DFT results

formula & symmetry & case & method & result \\
\hline
Sc2ZnB6 & #191 & - & DFT-PBEsol & net spin moment 0.00 μ_B/atom \\
intermetallic CoBe$_{4}$ & I4/m & spin-orbit: if heavy & isotropic Eliashberg theory in r2SCAN & superconducting critical temperature T$_{c}$ (isotropic Migdal–Eliashberg, r2SCAN, with any spin–orbit coupling correction) 1.5 K \\
BiSbSeS$_{3}$ & C2/m & - & r2SCAN+rVV10 & theoretical band-gap energy 1.10 eV \\
intermetallic Y$_{3}$Au$_{3}$Bi$_{4}$ & I-43d & - & r2SCAN+rVV10 & formation energy per atom -0.77 eV atom⁻¹ \\
Mg12HfV4O18 & P2/m & - & r2SCAN+U & net spin moment 0.00 μ_B/atom \\
CdIn$_{2}$SnP$_{4}$ (cadmium indium tin phosphide) & I-42m & temperature: 300 & Boltzmann equation in r2SCAN+rVV10 & average κ$_{lat}$ (r2SCAN+vdW, 300 K) 26.7 W/mK; lowest principal lattice thermal conductivity at room temperature from the phonon Boltzmann equation with r2SCAN force constants 26.68 W/mK; κ$_{L}$,max/κ$_{L}$,min at room temperature (r2SCAN, BTE) 1.00; mean ratio of phonon line width to phonon frequency at room temperature (DFT-BTE, r2SCAN) 0.37 %; wave-like tunneling fraction of the lattice thermal conductivity at room temperature from the Boltzmann transport equation with r2SCAN 0.30 % \\
Ba8CuZnGa2N8 & C2/m & (100) surface & r2SCAN+rVV10 & surface energy γ 0.69 J/m² \\
Sn$_{5}$Sb$_{6}$ (tin antimonide) & P4/nmm & - & DFT-r2SCAN & mass density 6.72 g cm⁻³; E$_{compound}$ − E$_{competing}$ phases 34 meV/atom; cohesive energy of the solid 2.85 eV atom⁻¹; total density of states (TDOS) at E$_{F}$ 0.35 per eV per atom \\